Calculated properties

1. gas-phase dissociative electron attachment e⁻ + InH3(NCMe) → InH2(NCMe)⁻ (as loosely held pieces) + H, NCMe: acetonitrile: CCSD(T)//ωB97X-D3(BJ) (remark: not checked against measurements) thermodynamic threshold energy at 0 K 1.68 eV
2. dissociative electron attachment to gas-phase Mo(O₂CH)₂ producing Mo(O₂CH)⁻ and O₂CH: ωB97M-V//ωB97X-D3(BJ) (remark: not checked against measurements; a ground state's spin is unsure) thermodynamic threshold energy at 0 K 4.52 eV
3. the gas-phase dissociative ionization e⁻ + Co(O)H → CoH⁺ + O + 2 e⁻: PBE0-D3(BJ)//ωB97X-D3(BJ) (remark: not checked against measurements) thermodynamic threshold energy at 0 K 11.82 eV
4. the gas-phase ion-pair formation e⁻ + InH(OMe) → InH⁺ + OCH3⁻ + e⁻: CCSD(T)//ωB97X-D3(BJ) (remark: not checked against measurements) thermodynamic threshold energy at 0 K 8.32 eV